DFT results

Crystal  Symmetry  Case  Functional  Remark  Calculated band gap [eV]
In3AlN4  Cm  -  HSE06  -  1.5
ZrMo$_2$O$_8$ (zirconium(IV) molybdate)  C2/m, monoclinic  -  HSE06  -  4.2
Pb3SnTe4  R-3m  -  HSE06  -  0.9
Zn2GeSiP4  I-4  start: r²SCAN  GW (G0W0 from r2SCAN)  -  2.0
HoBiSe3  Pnma  -  HSE06  4f levels left out  1.6
CuZn$_2$InSe$_4$  I$\bar{4}$2m, tetragonal  -  an optimally tuned hybrid with spin-orbit coupling  -  1.8
Sc7In3N2  Cmmm  -  r2SCAN  -  0.0
In$_{16}$Te$_8$Se$_{15}$S  Cm, monoclinic  -  HSEsol  -  2.2
ZrV4O12  C2  -  HSE06  -  4.2
SnBr4  P21/c  -  r2SCAN+rVV10  -  2.9
ZnAl$_{10}$O$_{16}$  R3m, rhombohedral  -  HSE06  -  6.4
Zn$_2$SiTe$_4$  I$\bar{4}$, tetragonal  -  HSE06  -  1.6